{"compound": "polar orthorhombic (Pca21) ZrO2 with Gd on 6.25% of the cation sites and compensating vacancies on 1.56% of the O sites", "system": "(001) film at +2% biaxial strain, one quasi-random Zr30Gd2O63 cell, single domain, axis 1 the long one and 3 along the polarization as counted from fluorite", "method": "LDA", "remark": "not checked against measurements", "piezoelectric modulus d33,f of a laterally clamped film along the surface normal [pm/V]": -5.79}
{"compound": "the reaction BH2OC(CF3)(CHC(CF3)(O))* → hfac* + BH2* on Ru(0001)", "system": "hfac: hexafluoroacetylacetonate", "method": "harmonic transition-state theory on RPBE//rev-vdW-DF2", "lg(k_fwd/s⁻¹) at 200 °C": 5.0, "lg(k_fwd/s⁻¹) at 300 °C": 6.4, "lg(k_fwd/s⁻¹) at 400 °C": 7.4, "log₁₀(k_−1/s⁻¹), reverse step, per site with θ = 1 for each reacting adsorbate, T = 300 °C": 8.7, "log₁₀ of the surface reaction probability per collision from the gas phase at 300 °C": -4.9}
{"compound": "the reaction cyclo[C(CHC)CHCHCHCH]* → CHCHCHCHCCHC* on Rh(111)", "method": "harmonic transition-state theory on optB88-vdW//rev-vdW-DF2", "remark": "the same calculation in rev-vdW-DF2 missed its lab check on barriers", "lg(k_fwd/s⁻¹) at 200 °C": 0.8, "lg(k_fwd/s⁻¹) at 300 °C": 2.9, "lg(k_fwd/s⁻¹) at 400 °C": 4.4, "common logarithm of the rate constant of the back reaction in s⁻¹ at 300 °C": 5.7}
{"compound": "the reaction SiH4* + F* → SiH3* + HF* on Si-terminated NbSi2(10-12)", "method": "rev-vdW-DF2", "d(Si–H) at the transition state for the bond being cleaved [angstrom]": 2.25, "dTS(H-F), forming bond [angstrom]": 1.11, "abs(ν_imag) at the TS, rigid slab [cm-1]": 581, "net adsorbate charge at the transition state from Bader analysis [e]": -0.79, "ZPE(TS) − ZPE(reactant state) [eV]": -0.10}
{"compound": "clean (0001) surface of hexagonal La2O3", "system": "C atom (in C6H18HfN3; bonded to 3 H and N; one of 6 alike) of the adsorbed product of the step Hf(NMe2)4 → Hf(NMe2)3* + NMe2*, adsorbate coverage of 0.83 per nm²", "method": "r²SCAN on r²SCAN+rVV10 geometries", "remark": "the product may have lower forms; a little less sure, as it converged slowly", "QTAIM charge of C in the presence of the core hole, including the hole's charge [e]": -0.74, "increase in the adsorbate's Bader electron population with the core hole (an overestimate of the charge transfer)": 0.18}
{"compound": "Al-doped Si (Fd-3m, 2.3×10²⁰ cm⁻³, 0.463 at.% substitutional Al)", "system": "neutral dopants in a periodic supercell, undoped r2SCAN lattice parameters, without SOC", "method": "LAK on r²SCAN geometries", "remark": "the same calculation in HSE06 missed its lab check", "hole optical mass [m_e]": 0.367, "ħω_p [eV]": 0.929}
{"compound": "α-cristobalite SiO2(101) surface with 4.9 single silanol groups per nm²", "system": "band of the O-H stretch of hydrogen-bonded OH bonded to Hf and Si (one mode per cell) at the reacting site before the step O-HfCl3* + N2H4 → O-HfCl2(NHNH2)* + HCl (earlier: HfCl4 binds at O-H and loses Cl as HCl), cell area 1.6 nm²", "method": "GGA-PBEsol", "remark": "not checked against measurements; rough, from few k-points", "integrated IR absorption intensity per cell, summed over both in-plane polarisations [km/mol]": 870}
{"compound": "amorphous In-Ga-Zn oxide (In:Ga:Zn = 4:1:1)", "system": "O atom (bonded to 3 In and 1 Zn; 3.43 Å from the defect) at interstitial H (charge +1; as a hydroxyl; nearest metals In at 2.5 Å, In at 2.6 Å, In at 2.8 Å, Ga at 3.1 Å and In at 3.1 Å)", "method": "r²SCAN", "remark": "such values missed their lab check; a learned potential made the glass", "¹⁷O quadrupolar coupling constant C_Q [MHz]": -3.15, "EFG asymmetry parameter η": 0.67}
{"compound": "tetragonal TaAl3", "space_group": "I4/mmm, #139", "system": "D022 structure, in tension along [001], other stresses relaxed", "method": "r²SCAN", "tensile modulus at low strain [GPa]": 284}
{"compound": "an adlayer of CN on Si-terminated NiSi2(111)", "system": "1.15 nm² cell", "method": "optB88-vdW//rev-vdW-DF2", "remark": "not checked against measurements; the surface itself rearranges; at best metastable in rev-vdW-DF2; lies above a mixture of thinner and denser layers in rev-vdW-DF2", "average formation energy ΔE_form per adsorbed species at 9.5 adsorbates/nm², with gaseous CH4, NH3 and H2 as references [eV]": 2.76}
{"compound": "BN", "space_group": "F-43m", "system": "Ti migration by the interstitial mechanism, path: the lowest for long-range travel, charge +2", "method": "r²SCAN", "remark": "a rival form or path lies close; not checked against measurements", "activation volume for migration (positive when the barrier increases with pressure) [Å3]": 0.3, "biaxial strain sensitivity of the activation energy for migration, (001) plane, tension positive, signed minimum over orientations [meV/%]": -71, "biaxial strain sensitivity of the activation energy for migration, (001) plane, tension positive, signed maximum over orientations [meV/%]": 105, "minimum strain derivative of the migration barrier over orientations, uniaxial stress along [110] (tensile strain positive) [meV/%]": -86, "highest change in migration barrier per unit tensile strain over all orientations, uniaxial stress along [110] [meV/%]": 164}
{"compound": "gaseous NbOCl3⁻", "system": "doublet, anion of: trichlorooxoniobium", "method": "ωB97X-D3(BJ)", "net Hirshfeld charge on the Nb atom [e]": 0.58, "net Hirshfeld charge on the O atom [e]": -0.46, "lowest Cl Hirshfeld atomic charge [e]": -0.38, "most positive chlorine Hirshfeld atomic charge [e]": -0.35, "Nb Hirshfeld spin population": 0.83, "O Hirshfeld spin population": -0.02}